Simulation summary

trigonal ordered In0.5Ga0.5N(11-20) surface (P3m1, no. 156), 6.7 Å film by HSE06@PBE → IP 6.17 eV
CrPS4 (C2/m), sheet, 1 layer by DFT-LDA → IP 5.77 eV
tetragonal Si5C(100) surface (I-4m2, no. 119), 7.1 Å film, hydrogen-capped by r2SCAN meta-GGA → IP 4.17 eV
zinc-blende InP(110) surface, 10.5 Å film by RPBE+D3(BJ) → IP 5.24 eV; vs expt.: ionisation energy 5.77 eV (single crystal, (110) face, 1x1 surface)
monoclinic ordered Sb2Se1.5Te1.5(010) surface (C2/m, no. 12), 4.1 Å film by DFT (PBEsol) → IP 5.06 eV
β-Si3N4 (P63/m), (0001) surface, 4.4 Å film by PBE0@PBE → IP 7.14 eV
InSbSeTe2 (R3m), sheet, 2 layers by optB86b-vdW (remark: doubtful) → IP 5.43 eV
rhombohedral InGaS3(11-20) surface (R3c, no. 161), 9.5 Å film by DFT (PBEsol) → IP 6.48 eV
wurtzite AlP(10-10) surface, 16.7 Å film by rSCAN → IP 6.01 eV
monoclinic ordered SnS1.5Se0.5 (Cm, no. 8), freestanding sheet, 2 layers by DFT-LDA → IP 6.42 eV
orthorhombic ordered AlP0.5As0.5(100) surface (Pmn21, no. 31), 9.9 Å film by DFT (PBEsol) → IP 5.53 eV
wurtzite Si0.5Ge0.5(10-10) surface (P63mc, no. 186), 16.9 Å film, hydrogen-capped by SCAN → IP 4.44 eV
tetragonal NbN(110) surface (I41md, no. 109), 7.2 Å film by TPSS → IP 2.68 eV
Cr2ICl2Br3, freestanding sheet by RPBE+U → IP 6.66 eV
trigonal HgSnN2(11-20) surface (P3m1, no. 156), 7.1 Å film by DFT (PBEsol) → IP 5.38 eV
ZrTiO4 (C2/m), (001) surface, 13.0 Å film by DFT (PBEsol) → IP 6.74 eV
monoclinic PtSSe (P21/m, no. 11), freestanding sheet, 2 layers by PBE+rVV10L → IP 5.16 eV
PbI2 (Cmce), sheet, 4 layers by DFT-LDA → IP 6.36 eV
rhombohedral ordered Mg0.5Zn0.5O(11-20) surface (R-3m, no. 166), 6.0 Å film by DFT (PBE) → IP 4.94 eV
rhombohedral InGaZnO4(11-20) surface (R3m, no. 160), 6.7 Å film by DFT-LDA → IP 6.69 eV
tetragonal ThOSe(100) surface (P4/nmm, no. 129), 6.0 Å film by DFT (PBEsol) → IP 4.70 eV
zinc-blende GaAs(110) surface (F-43m, no. 216), 18.3 Å film by DFT-LDA → IP 4.94 eV; vs expt.: ionisation energy 5.4 eV (single crystal, (110) face, cleaved surface, photoelectric yield spectra)
monoclinic ordered Hf0.5Zr0.5O2(001) surface (P21/c, no. 14), 10.8 Å film by DFT (PBEsol) → IP 6.67 eV
Li2Te, (111) film, about 11 Å thick by DFT-LDA → IP 4.88 eV